We ran vdW-DF-cx on VSnTiS6 [Cm] (remark: doubtful) and found that its electronic density of states near the Fermi level (within about 0.2 eV) is 0.394 states/eV per atom.
We ran AM05 on TaNi2Zn3 [P4/mmm] and found that its electronic density of states near the Fermi level (within about 0.2 eV) is 0.509 states/eV per atom.
When AgSn2Se3 [Immm] (+2% biaxial strain in the (001) plane, other dimensions held) is calculated with PBEsol, the electronic density of states near the Fermi level (within about 0.2 eV) is 0.367 states/eV per atom, the elastic strain energy is 8.307 meV atom⁻¹ and the average of the two in-plane principal stresses (tension taken as positive) is 2.746 GPa.
When Pb2CoO2Cl2 [I4/mmm] is calculated with r2SCAN+rVV10, the electronic density of states near the Fermi level (within about 0.2 eV) is 0.083 states/eV per atom, the spin polarization near EF is -33.80 % and the largest local magnetic moment (spin contribution) is 2.576 μB.
We ran optPBE-vdW on KSc2Cl6 [P-31m] (on the lattice of KSc2Br6) and found that its electronic density of states near the Fermi level (within about 0.2 eV) is 1.424 states/eV per atom.
When PdSn6 [P4/mmm] is calculated with HSE06 (remark: doubtful), the electronic density of states near the Fermi level (within about 0.2 eV) is 0.431 states/eV per atom.
When TiGa2 [Cmmm] (+1.2% uniaxial strain along [010]) is calculated with r2SCAN, the electronic density of states near the Fermi level (within about 0.2 eV) is 0.398 states/eV per atom, the elastic strain energy is 0.929 meV atom⁻¹ and the uniaxial stress (tension positive) is 1.952 GPa.
When CrSbBi [C2/m] (on the lattice of MoSbBi) is calculated with TM, the electronic density of states near the Fermi level (within about 0.2 eV) is 0.768 states/eV per atom.
When La5SbBi4 [I4/m] (+2% uniaxial strain along [001]) is calculated with BEEF-vdW, the electronic density of states near the Fermi level (within about 0.2 eV) is 0.111 states/eV per atom.
When VCuGa2 [P4/mmm] is calculated with LDA, the electronic density of states near the Fermi level (within about 0.2 eV) is 0.361 states/eV per atom and the mean magnitude of the group velocity on the Fermi surface is 4.082 10⁵ m/s.
When Sr2TaO4 [I4/mmm] (+1.5% uniaxial strain along [100]) is calculated with LDA, the electronic density of states near the Fermi level (within about 0.2 eV) is 0.355 states/eV per atom.
We ran HSE06 on Ti2IrAl5 [C2/m] and found that its electronic density of states near the Fermi level (within about 0.2 eV) is 0.341 states/eV per atom, its isotropic shear modulus μ (Hill approximation) is 74.37 GPa, its Hill-averaged Young's modulus is 189.7 GPa, its VRH Poisson's ratio is 0.275, its longitudinal sound speed in the polycrystalline material is 6.460 km/s and its shear sound speed (polycrystalline) is 3.598 km/s.
We ran optPBE-vdW on Ta3RhFe2Al3 [P-62m] (remark: doubtful: the average over energy may be far from the value at the Fermi level itself, and can even change the other way) and found that its electronic density of states near the Fermi level (within about 0.2 eV) is 0.649 states/eV per atom.
When ZrPd2NiGe2 [P-4m2] is calculated with r2SCAN, the electronic density of states near the Fermi level (within about 0.2 eV) is 0.725 states/eV per atom.
We ran SOGGA on Nb4Li3 [P6/mmm] and found that its electronic density of states near the Fermi level (within about 0.2 eV) is 1.027 states/eV per atom.
When Nb4Mo3Ru2 [P-3m1] is calculated with r2SCAN+rVV10, the electronic density of states near the Fermi level (within about 0.2 eV) is 0.584 states/eV per atom.
When Co3AgAl4 [Im-3m] is calculated with PBEsol+SOC, the electronic density of states near the Fermi level (within about 0.2 eV) is 0.520 states/eV per atom, the largest local magnetic moment (spin contribution) is 0.407 μB and the largest single-atom μ_orb (magnitude) is 0.024 μB.
We ran HSE06 on Mn4NiC2As [P-6m2] (+1.6% biaxial strain in the (11-20) plane) and found that its electronic density of states near the Fermi level (within about 0.2 eV) is 0.399 states/eV per atom, its spin polarization near EF is -20.94 % and its largest local magnetic moment (spin contribution) is 2.867 μB.
When NbCo2Si [Fm-3m] is calculated with HSE06, the electronic density of states near the Fermi level (within about 0.2 eV) is 0.220 states/eV per atom, the spin polarization near EF is 86.40 % and the largest local magnetic moment (spin contribution) is 1.533 μB.
When Nb5Mn [P4/mmm] (+2% uniaxial strain along [100]) is calculated with LDA, the electronic density of states near the Fermi level (within about 0.2 eV) is 0.977 states/eV per atom.
We ran PBEsol on NbMo2CrN2 [P4mm] (+1% biaxial strain in the (001) plane) and found that its electronic density of states near the Fermi level (within about 0.2 eV) is 0.404 states/eV per atom, its spin polarization near EF is 7.95 %, its largest local magnetic moment (spin contribution) is 2.074 μB, its MCA energy (positive for easy-axis anisotropy) is 0.040 meV atom⁻¹, its Ku is 0.551 MJ/m³ and its M_orb for the most magnetic atomic species is -0.044 μB.
We ran PBEsol on Sc2PdCu [Fm-3m] and found that its electronic density of states near the Fermi level (within about 0.2 eV) is 0.731 states/eV per atom, its mean magnitude of the group velocity on the Fermi surface is 4.900 10⁵ m/s, its VRH Poisson's ratio is 0.335, its longitudinal sound speed in the polycrystalline material is 5.124 km/s, its shear sound speed (polycrystalline) is 2.553 km/s and its Debye temperature from elastic wave velocities is 331.4 K.
We ran r2SCAN on Cs2IrBr5 [P4/mmm] (remark: doubtful: the cells may be in different spin or electronic states, so their differences needn't come from the stated change) and found that its electronic density of states near the Fermi level (within about 0.2 eV) is 0.653 states/eV per atom.
We ran MS0 on La2ZnSb4 [P-4m2] and found that its electronic density of states near the Fermi level (within about 0.2 eV) is 0.356 states/eV per atom.
We ran PBEsol on CdRuNi2C [P4/mmm] and found that its electronic density of states near the Fermi level (within about 0.2 eV) is 0.418 states/eV per atom.
We ran PBEsol on V3Mo2Cr4 [P-3m1] (+1.5% shear strain between [1-100] and [11-20]) and found that its electronic density of states near the Fermi level (within about 0.2 eV) is 0.562 states/eV per atom, its elastic strain energy is 0.824 meV atom⁻¹ and its τ is 1.398 GPa.
When LuZrSi2 [Amm2] is calculated with LDA, the electronic density of states near the Fermi level (within about 0.2 eV) is 0.432 states/eV per atom and the mean magnitude of the group velocity on the Fermi surface is 3.906 10⁵ m/s.
When Ti3NbC2N2 [R-3m] (at 12 GPa) is calculated with PBEsol, the electronic density of states near the Fermi level (within about 0.2 eV) is 0.346 states/eV per atom.
We ran LDA on Nb2AgTe4 [P3m1] and found that its electronic density of states near the Fermi level (within about 0.2 eV) is 0.643 states/eV per atom.
We ran r2SCAN-L on Y2PtZn [P4/mmm] and found that its electronic density of states near the Fermi level (within about 0.2 eV) is 0.583 states/eV per atom and its mean magnitude of the group velocity on the Fermi surface is 4.755 10⁵ m/s.
We ran PBEsol+SOC on VNbGe2 [P-6m2] (at 5 GPa) and found that its electronic density of states near the Fermi level (within about 0.2 eV) is 1.008 states/eV per atom, its largest local magnetic moment (spin contribution) is 1.447 μB and its largest single-atom μ_orb (magnitude) is 0.011 μB.
When CdSnS [P3m1] is calculated with mTASK, the electronic density of states near the Fermi level (within about 0.2 eV) is 0.279 states/eV per atom and the mean magnitude of the group velocity on the Fermi surface is 7.863 10⁵ m/s.